Calculated properties

SevenNet-l3i5 (machine-learned potential) run on Ga4PAsSb2 in Pmm2 finished: frequency of the lowest Γ-point optical mode (negative values denote imaginary frequencies) = 51.43 cm-1
PET-OMAD-S (machine-learned potential) run on Y2ZnGeN4 in I-4, lattice fixed to that of Sc2ZnGeN4 finished: frequency of the lowest Γ-point optical mode (negative values denote imaginary frequencies) = 88.80 cm-1
PET-OMAD-S (machine-learned potential) run on intermetallic AuCu2In in P4/mmm finished: frequency of the lowest Γ-point optical mode (negative values denote imaginary frequencies) = 59.07 cm-1
DFT-PBEsol run on thortveitite-type indium germanate, under +1.2% shear between [100] and [010] finished: frequency of the lowest Γ-point optical mode (negative values denote imaginary frequencies) = -66.60 cm-1
DFT-PBEsol run on Rb2TeO2F4 in I4/m, -2.4% uniaxial strain along [001] finished: frequency of the lowest Γ-point optical mode (negative values denote imaginary frequencies) = 63.11 cm-1, average high-frequency dielectric constant = 2.210, long-wavelength index of refraction (isotropic average) = 1.487, birefringence (ne − no) = 0.044
N12 run on intermetallic Pd2PtAg in P4/mmm finished: frequency of the lowest Γ-point optical mode (negative values denote imaginary frequencies) = 102.0 cm-1
DFT-r2SCAN run on Hf4PdZn in Cmmm finished: frequency of the lowest Γ-point optical mode (negative values denote imaginary frequencies) = 67.08 cm-1
PET-OMat-S+D3(BJ) (machine-learned potential) run on scandium indium sulfide ScInS3 in Cmc21 finished: frequency of the lowest Γ-point optical mode (negative values denote imaginary frequencies) = 46.59 cm-1
DFT-HSE06 run on WRu3Co2 in P-6m2 (remark: doubtful) finished: frequency of the lowest Γ-point optical mode (negative values denote imaginary frequencies) = -77.85 cm-1
EAM (force field) run on intermetallic Ag4Al in Immm, under 5 GPa finished: frequency of the lowest Γ-point optical mode (negative values denote imaginary frequencies) = 62.98 cm-1
DFT-PBEsol run on intermetallic VMnGa2 in F-43m finished: frequency of the lowest Γ-point optical mode (negative values denote imaginary frequencies) = 143.5 cm-1
DFT-r2SCAN run on AlB3AsSb3 in Pmm2 finished: frequency of the lowest Γ-point optical mode (negative values denote imaginary frequencies) = 96.60 cm-1
DFT-r2SCAN run on beryllium cadmium zinc sulfide BeCdZn2S4 in R3m, (0001)-plane biaxial strain: +1.5% finished: frequency of the lowest Γ-point optical mode (negative values denote imaginary frequencies) = 43.15 cm-1, average high-frequency dielectric constant = 5.338, long-wavelength index of refraction (isotropic average) = 2.310, birefringence (ne − no) = 0.025
DFT-r2SCAN run on Li5NBr2 in Immm finished: frequency of the lowest Γ-point optical mode (negative values denote imaginary frequencies) = 81.92 cm-1
Stillinger-Weber (force field) run on Cd3Hg2S4Te in Imm2, (100)-plane biaxial strain: -3% finished: frequency of the lowest Γ-point optical mode (negative values denote imaginary frequencies) = 44.66 cm-1
DFT-PBEsol run on Al2PSb in P3m1, -3% axial strain in the [11-20] direction finished: frequency of the lowest Γ-point optical mode (negative values denote imaginary frequencies) = 61.06 cm-1, orientation-averaged phonon thermal conductivity at 300 K = 24.73 W/(m K), κL perpendicular to c at 300 K = 27.87 W/(m K), c-axis κ_lat at 300 K = 18.45 W/(m K), average lattice thermal conductivity of the isotopically pure crystal at 300 K = 25.07 W/(m K)